{"compound": "Pt", "space_group": "Fm-3m", "system": "Be_Pt at the (111) intrinsic stacking fault", "method": "DFT-r2SCAN", "beryllium Bader net charge at the nearest site to the fault plane [e]": 1.62, "nearest-neighbor distance of Be on the site nearest the fault plane [Å]": 2.563, "Bader charge of Be far from the fault [e]": 1.63, "distance between Be and its closest neighboring atom, far from the fault [Å]": 2.703, "relaxation volume Ω_rel in the bulk-like region distant from the fault [Å³]": -5.1}
{"compound": "Nb", "space_group": "Im-3m", "system": "Be on Nb's site", "method": "DFT-r2SCAN", "Bader charge on Be [e]": -0.13, "magnetic moment on the Be atom [μ_B]": 0, "V_rel [Å³]": -7.2, "minimum Be-Nb distance [Å]": 2.81}
{"compound": "TiAlN2", "space_group": "I4_1/amd", "system": "vacancy-assisted beryllium migration, ordered alloy, substitutional on the N site, paired with a N vacancy", "method": "DFT-r2SCAN", "QTAIM (Bader) net atomic charge of Be at the saddle point [e]": -0.55, "local magnetic moment on Be in the transition state [μ_B]": 0, "transition-state relaxation volume [Å³]": 11.6, "minimum Be-N distance at the transition state [Å]": 1.53}